With HISS, we obtain for C40 TiSi2 [P6222] (+2% biaxial strain in the (10-10) plane) a theoretical energy band gap of 0.00 eV. Experimentally, unstrained TiSi2 (ε) has a band gap of 0 eV (metallic, no gap).

Calculations on Rb$_2$PdH$_6$ [Fm-3m, no. 225] (+1% (001) biaxial strain) with mBJ (remark: doubtful) yield an electron band mass of 1.11 m_0.

With v2-sregTM, we obtain for MnPd$_5$As [P4/mmm, no. 123] (-1% (001) biaxial strain) (remark: not the ground state) a density of states within about 0.4 eV of the Fermi energy of 0.389 states/eV per atom and a maximum local spin moment of 4.034 μB.

With HSE06+D3, we obtain for Au$_2$N$_4$TeSe [P-1, no. 2] (ordered, space group P-1, 67% unlike pairs) a theoretical energy band gap of 1.62 eV.

With GFN1-xTB (tight binding), we obtain for InGa$_4$AlN$_6$ [P3, no. 143] (uniaxially strained by -1.5% along [0001]) an atomic volume of 13.3 Å^3/atom.

Calculations on Cu$_2$MoCl$_6$ [R-3, no. 148] (+1.5% (0001) biaxial strain) with TM yield a total magnetic moment per atom of 0.22 μB per atom.

With PBEsol+DMFT, we obtain for cupric oxide [P4$_2$/mmc, no. 131] a highest long-lived on-site d-electron moment in the paramagnetic (PM) phase of 0.831 μB and a largest instantaneous d-shell magnetic moment of 0.937 μB.

Calculations on Fe$_2$VCSn [P4/mmm, no. 123] with r2SCAN meta-GGA (remark: not the ground state) yield a C$_{13}$ of 72.57 GPa, a C$_{33}$ of 309.6 GPa, a C$_{44}$ of 59.89 GPa, a maximum local spin moment of 2.322 μB, a Poisson's ratio (Voigt–Reuss–Hill average) of 0.276 and a longitudinal sound speed in the polycrystalline material of 5.906 km/s.